{"compound": "silver indium telluride", "space_group": "No. 33", "method": "evGW0@r²SCAN", "calculated E_g [eV]": 0.74, "lab value": "AgInTe2 (I-42d): band gap = 1.0 eV (approximate)"}
{"compound": "Na2ZnSnSe4", "space_group": "No. 121", "system": "I-42m-ordered, unlike-pair fraction 33%", "method": "HSEsol", "calculated E_g [eV]": 1.07}
{"compound": "Au2GaPb2", "space_group": "Cmc21", "system": "-2.25% uniaxial strain along [100]", "method": "hybrid DFT (HSE06)", "calculated E_g [eV]": 0.00}
{"compound": "vanadium monoselenide", "space_group": "No. 194", "system": "+1.2% isotropic strain within the (10-10) plane", "method": "LDA+SOC", "remark": "not the ground state", "calculated E_g [eV]": 0.00}
{"compound": "Ba2La2O5", "space_group": "No. 14", "system": "(001) biaxial strain, ε_∥ = +1.5%, ε_⊥ = 0", "method": "vdW-DF-cx", "calculated E_g [eV]": 3.72}
{"compound": "Tl2PdS2", "space_group": "No. 36", "method": "PBE0", "calculated E_g [eV]": 1.08}
{"compound": "SnGeTe3", "space_group": "No. 162", "system": "(0001) biaxial strain, ε_∥ = -3%, ε_⊥ = 0", "method": "LDA+SOC", "calculated E_g [eV]": 0.00}
{"compound": "anticotunnite magnesium silicide", "system": "+0.8% uniaxial deformation along [001]", "method": "hybrid DFT (HSE06)", "calculated E_g [eV]": 0.00, "lab value": "unstrained Mg2Si (antifluorite, Fm-3m): band gap = 0.77 eV (0 K, indirect)"}
{"compound": "Sr2HfS4", "space_group": "No. 55", "method": "hybrid DFT (HSE06)", "calculated E_g [eV]": 2.43}
{"compound": "marcasite-type iridium pernitride", "method": "hybrid DFT (HSE06)", "calculated E_g [eV]": 0.00}
{"compound": "Sc2InGa2N5", "space_group": "P-1", "system": "P-1 order with 44% unlike pairs", "method": "GAM", "calculated E_g [eV]": 1.97}
{"compound": "anti-La2O3-type magnesium nitride", "system": "-3% isotropic strain within the (11-20) plane", "method": "r²SCANh", "calculated E_g [eV]": 3.18, "lab value": "unstrained Mg3N2 (anti-bixbyite, Ia-3): band gap = 2.8 eV"}
{"compound": "Hg2SiS4", "space_group": "No. 121", "method": "DFT (PBEsol)", "calculated E_g [eV]": 1.21}
{"compound": "RbKSnCl6", "space_group": "No. 82", "method": "hybrid DFT (HSE06)", "calculated E_g [eV]": 4.23}
{"compound": "MnAu3Ga", "space_group": "No. 11", "system": "non-spin-polarized", "method": "DFT (LDA)", "calculated E_g [eV]": 0.00}
{"compound": "ScSnN", "space_group": "P-6m2", "method": "rMS-RPBEl", "calculated E_g [eV]": 0.00}
{"compound": "TiAuGa", "space_group": "No. 187", "method": "PBEsol+DMFT", "calculated E_g [eV]": 0.00}
{"compound": "Pb3SnSeTe2S", "space_group": "No. 25", "system": "(001) biaxial strain, ε_∥ = +1.6%, ε_⊥ = 0", "method": "DFT (LDA)", "remark": "doubtful: the gap is so narrow that the bands may be crossed or inverted", "calculated E_g [eV]": 0.13}
{"compound": "CdGa4S7", "space_group": "No. 15", "method": "hybrid DFT (HSE06)", "calculated E_g [eV]": 2.13}
{"compound": "MoPd4", "space_group": "No. 87", "method": "DFT (r2SCAN)", "calculated E_g [eV]": 0.00}
{"compound": "K2OsO2F4", "space_group": "No. 12", "method": "DD-r²SCANH", "calculated E_g [eV]": 5.71}
{"compound": "Mn2B", "space_group": "I4/mcm", "system": "+1.5% biaxial strain in the (001) plane", "method": "DFT (r2SCAN)", "calculated E_g [eV]": 0.00, "lab value": "unstrained Mn2B (phase not stated): band gap = 0 eV (a metal, no gap)"}
{"compound": "CsNa2TaSe3S", "space_group": "No. 8", "method": "WC", "remark": "doubtful: it relaxed to a cell whose proportions differ from the given one's by over 8%", "calculated E_g [eV]": 2.17}
{"compound": "HgPbS2", "space_group": "No. 115", "method": "WC", "calculated E_g [eV]": 0.46}